cubic zirconium monocarbide [Fm3̄m], Co in solid solution, Δμi ≤ 0 and vacancy E_f ≥ 0 as the only bounds on the rich limits, no limits from other compounds by optB86b-vdW on r2SCAN geometries (remark: the same calculation in r2SCAN missed its lab check; this route is in doubt) -> Zr-rich equilibrium activation enthalpy of diffusion via V_Zr, with its most stable site as the zero of energy 11.09 eV, equilibrium activation energy Q for diffusion via Zr vacancies in the C-rich limit, measured from its lowest-energy site 8.35 eV